Calculated properties

formula & space group & system & method & remark & result \\
\hline
Si & Fd-3m & interstitial Zr at the perfect 60° dislocation, Burgers vector 1/2⟨110⟩, line along ⟨110⟩, glide plane (111), core structure: glide set, with a 5/7 ring and its core atoms paired along the line, one defect per 15.4 Å of line & HSE06 on r2SCAN geometries & the same calculation in r2SCAN missed its lab check & binding energy to the dislocation in charge state +1 (positive = attractive) 1.42 eV; binding energy to the dislocation in charge state 0 (positive = attractive) 1.78 eV \\
SiC & P6$_3$mc, #186 & Si-site Ga at the Si-core Frank partial dislocation of vacancy character, 4H polytype, b = 1/4[0001], u = ⟨11-20⟩, stacking-fault plane (0001), lowest-energy core model found, linear defect density 1 per 12.3 Å & HSE06 on r2SCAN geometries & the same calculation in r2SCAN missed its lab check in Si; the clean core has a lower form, which was corrected for & segregation energy from the bulk (charge state -1) to the dislocation core (charge state 0), Fermi level at mid-gap, sign chosen so that positive means attraction 1.15 eV; binding energy to the dislocation in charge state 0 (positive = attractive) 2.55 eV; binding energy to the dislocation in charge state -1 (positive = attractive) 0.77 eV \\